First-principles data

DFT (r2SCAN) gives Ba$_2$Au$_5$Ga (space group I4mm, No. 107) a width of hyperbolic range of 0.00 eV and a mean interband ε2 from 800 to 2500 nm of 27.